Ti2RuAu (space group P4/mmm), (110) surface, 8.6 Å film / HSE (remark: doubtful: it includes the strain energy of another functional's geometry) / surface formation energy 1.82 J/m2
Zr4PtGa3 (space group Pmm2) / r²SCAN / cell parameter a 3.872 Å / cell parameter along the b axis 3.875 Å / unit-cell edge length c 10.31 Å
zincblende ZnPo, neutral point defect V(Po), 32-atom cell, Zn-rich / GGA-PBEsol (remark: doubtful) / formation enthalpy 2.29 eV
MgHf2O5 (space group Cmcm) / MACE-MPA-0 (machine-learned potential) / enthalpy of formation -3.48 eV per atom
chalcopyrite CuInSe2, point defect Ni(Cu), 1 in 8 / r2SCAN+rVV10 / net magnetic moment of the simulation cell (spin only) 1.074 μB / max. atomic spin moment ms 0.822 μB
Ti6CuTeSe (space group P-6) / GGA-PBEsol / N(E) within ~0.4 eV of EF 0.845 states/eV per atom / ΔE_mix vs. P-62m Ti6CuTe2 and P-62m Ti6CuSe2 5.161 meV per atom
CsRbV2N4 (space group F-43m) / LDA / enthalpy of formation -1.03 eV per atom
Pt3Ag2 (space group R-3m), (10-11) surface, 9.6 Å film / r²SCAN / N(E) within ~0.2 eV of EF 0.908 states/eV per atom
Sr5Ca (space group Pmmn), (010) surface, 12.5 Å film / PET-OMat-S (machine-learned potential) / surface formation energy 0.34 J/m2
Sr5Pb3F (space group Fmmm), point defect N(F), 1 in 4 / r2SCAN+rVV10 / energy of substitution 6.12 eV
BaPt2Zn4 (space group P42/mnm), point defect Pd(Pt), 1 in 8 / HSE / N(E) within ~0.4 eV of EF 0.240 states/eV per atom
NiAu4Ag (space group P4/mmm), (110) surface, 8.1 Å film / r²SCAN / mean nearest-neighbor separation 2.724 Å / slab thickness between the outermost nuclei 6.244 Å / minimum nearest-neighbour distance 2.556 Å